formula & space group & system & method & remark & result \\
\hline
Ca4Mg(001) surface & P-421c & 11.5 Å thick layer & HSE & doubtful: it includes the strain energy of another functional's geometry & surface energy 0.57 J/m² \\
Ta3Al2 & P4/mbm & - & PET-OMAD-S (machine-learned potential) & without LO-TO splitting & highest zone-center phonon 486 cm⁻¹ \\
RhNiSi4 & R-3m & - & OFR2 & - & density of states within about 0.2 eV of the Fermi level 0.183 states/eV per atom \\
BaMnRuP2(100) surface & I-4m2 & 7.8 Å thick layer & GGA-PBEsol & - & work function 3.88 eV \\